First-principles data

Calculations on BaCu$_2$Bi$_4$ (Cmmm) ((010) plane strained biaxially by +1.6%, remaining dimensions unchanged) with r²SCAN+D3(BJ) yield an electronic density of states near the Fermi level (within about 0.2 eV) of 0.470 states/eV per atom, a strain energy per atom of 4.317 meV atom⁻¹ and a direction-averaged in-plane stress σ$_{ip}$ (positive for tension) of 1.720 GPa.

With PBEsol, we obtain for Be$_2$HgZn$_2$Te$_5$ (I$\bar{4}$m2) an E$_{form}$ of -0.29 eV/atom.

Calculations on Fe$_4$Pt$_3$Pd (Pmmm) with v2-sregTM yield a net magnetization of 1.69 Bohr magnetons per atom.

Calculations on Ti$_5$W$_3$CN$_3$ (Imm2) (P = 8 GPa) with r²SCAN yield an electronic density of states near the Fermi level (within about 0.4 eV) of 0.564 states/eV per atom.

With PET-OMat-S (machine-learned potential), we obtain for Pt8GaGe2 (Immm) an E$_{form}$ of -0.34 eV/atom.

With HSE06, we obtain for orthorhombic MnH2 (Pbcn) (constrained to the MgH2 lattice) a highest spin magnetic moment among all atomic sites of 4.548 μ_B.

Calculations on ScZrP2 (R-3m) (+2.4% uniaxial strain along [0001], other dimensions held) with r²SCAN yield a mean nearest-neighbour distance of 2.672 angstrom, a smallest first-neighbour distance of phosphorus of 2.671 angstrom and a longest P–neighbour distance in the first coordination sphere of 2.672 angstrom.

With PBEsol, we obtain for BaSrSb$_2$O$_6$ (Cm) an E$_{form}$ of -2.09 eV/atom.